Computed values

Calculations on a surface Ga atom (bonded to 4 O, and to S of the adsorbate; 1.7 Å below the adsorbate-free surface's top heavy atom) beside intact adsorbed EtSH on bare amorphous InGaZnO4 (coverage 0.86 per nm²) with r2SCAN+rVV10 (remark: one small patch, and a learned potential made the glass; at best metastable, as a reacted form is lower) yield a shortest Ga-O bond distance of 1.84 Å, a longest Ga–O bond length of 2.07 Å and a Ga–S bond length to the adsorbate of 2.56 Å.